[HSE06 hybrid DFT] cubic BN, substitutional Pt on the B site: shortest Pt–N separation, defect charge +2 = 1.86 Å, displacement of Pt from the lattice site in charge state +2 = 0.07 Å, shortest Pt–N separation, defect charge +1 = 1.85 Å, displacement of Pt from the lattice site in charge state +1 = 0.26 Å, shortest Pt–N separation, defect charge 0 = 1.90 Å, displacement of Pt from the lattice site in charge state 0 = 0.00 Å